Calculated properties

cyclo-C(CH$_2$CH$_3$)CH$_2$CH$_2$CHCHCH adsorption structure on Ru(10$\bar{1}$1) by RPBE//rev-vdW-DF2 (remark: the same calculation in rev-vdW-DF2 missed its lab check on binding energies) => G$_{ads}$ (harmonic), 10 Pa, 200 °C 0.54 eV, G$_{ads}$ (harmonic), 10 Pa, 300 °C 0.84 eV, G$_{ads}$ (harmonic), 10 Pa, 400 °C 1.13 eV
reaction Rh(CH3NC(CH2)NCH3)* → Rh* + CH3NC(CH2)NCH3* on Si-terminated MnP-type RhSi(011) (axes b < a < c) by r2SCAN+rVV10//rev-vdW-DF2 (remark: this method puts whole depositions too far uphill) => reaction energy for separately adsorbed reactants and products 0.87 eV
transition state for inward diffusion of B at NiSi(111) with mixed Ni/Si termination, axes b < a < c, 1.3 B atoms/nm², between its most stable site on the surface and that up to 2.15 Å deep by rev-vdW-DF2 => Δr$_{max}$ (host atoms) 0.40 Å, energy cost of distorting the host lattice 0.76 eV
SiC (silicon carbide) (P6$_3$mc), vanadium on the silicon sublattice at the Si core of a basal 30° Shockley partial, 4H polytype, Burgers vector 1/3⟨1-100⟩, line along ⟨11-20⟩, glide plane (0001), core structure: glide set, with its core atoms paired along the line, one defect per 12.3 Å of line by DFT (r2SCAN) (remark: this method missed its lab check in Si) => defect–dislocation interaction energy at defect charge q = 0, with attraction counted as positive 0.66 eV, defect–dislocation interaction energy at defect charge q = +1, with attraction counted as positive 0.48 eV, defect–dislocation interaction energy at defect charge q = -1, with attraction counted as positive 0.71 eV
InGaZnO$_4$ in a low-density amorphous state at 5.24 g/cm³, Zn atom (neighbours O at 1.91, 1.98 and 2.06 Å; nearest metal Ga at 2.83 Å; 2.35 Å from the defect) at an O vacancy holding one H (charge 0; as H on metal; the missing O was bonded to 2 In and 2 Zn; nearest metals In at 2.1 Å, Zn at 2.4 Å, In at 2.4 Å, Zn at 2.6 Å and Ga at 4.1 Å) by DFT (r2SCAN) (remark: a learned potential made the glass; this form is never the stable one in HSE06) => s-orbital spin population in the atom's PAW sphere 0.015 electrons, n$_p$↑ − n$_p$↓ within the atomic PAW sphere 0.023 electrons, d contribution to the atomic spin moment inside the PAW sphere 0.016 electrons
gas-phase reaction TiCp(NMe2)3 → TiCp(NMe2)2 + NMe2 by a collision-limit estimate on ωB97M(2)//PBE0-D3(BJ) (remark: not checked against measurements) => upper-limit estimate of log10(k$_∞$ / s⁻¹) at T = 200 °C -11.8, upper-limit estimate of log10(k$_∞$ / s⁻¹) at T = 300 °C -6.2, upper-limit estimate of log10(k$_∞$ / s⁻¹) at T = 400 °C -2.4
Cu (copper) (Fm$\bar{3}$m), cleavage fracture on a (111) plane decorated with Mg_Cu substitutional defects, Mg coverage 4.52 atoms nm⁻² or 1 per 4 primitive 1×1 cells, no net cell charge, cleavage through a 2.06 Å interlayer gap by DFT (r2SCAN) => traction at a rigid opening displacement of 0.25 Å 16.8 GPa, traction at a rigid opening displacement of 0.45 Å 20.3 GPa, traction at a rigid opening displacement of 0.5 Å 20.4 GPa, traction at a rigid opening displacement of 0.65 Å 19.7 GPa, traction at a rigid opening displacement of 0.9 Å 16.7 GPa, traction at a rigid opening displacement of 1.4 Å 10.0 GPa
Si-terminated bare CoSi$_2$(111) surface (outermost trilayer Si-Co-Si), surface Co atom (bonded to H and 7 Si; 0.6 Å below the adsorbate-free surface's top heavy atom) beside reacted SiH2(NEt2)2 (split into C8H21N2Si (on Co and Si) and H (on Co)), θ = 0.91 nm⁻² by RPBE ΔSCF on r2SCAN+rVV10 geometries (remark: its lab check passed, but had no case like this; its calibration, in a metal, may not carry over; other products may be lower) => Co 2p3/2 core-electron binding energy (CEBE) from E$_F$ on a scale anchored to one measured line 778.61 eV